{"formula": "NaLi3H4", "sg": "Pm-3m", "xc": "r²SCAN", "ε_static (point-charge screening)": 21.9}